First-principles data

- CuSr$_{2}$O$_{2}$I$_{2}$ (space group I4/mmm): r2SCAN+rVV10 sliding barrier ΔE$_{slide}$ 4.82 meV/Å^2, sliding energy barrier (higher value if there are two interlayer gaps) 4.82 meV/Å^2
- PtIBr (space group Pc): r2SCAN+D4 sliding barrier ΔE$_{slide}$ 5.14 meV/Å^2, sliding energy barrier (higher value if there are two interlayer gaps) 5.14 meV/Å^2
- BP$_{2}$ (space group Cmc2$_{1}$): r2SCAN+rVV10 sliding barrier ΔE$_{slide}$ 3.40 meV/Å^2, sliding energy barrier (higher value if there are two interlayer gaps) 3.40 meV/Å^2
- Gd$_{2}$CBr$_{2}$ (space group P-3m1): r2SCAN+rVV10 sliding barrier ΔE$_{slide}$ 1.18 meV/Å^2, sliding energy barrier (higher value if there are two interlayer gaps) 1.18 meV/Å^2